Computed values

Ge2P2Te5 (space group P-3m1)
functional: r²SCAN+rVV10
calculated bandgap: 0.21 eV

ScAlN2 (space group R-3m)
functional: PET-OMat-S (machine-learned potential)
lowest ω_opt(Γ) (< 0 if imaginary): 158.9 1/cm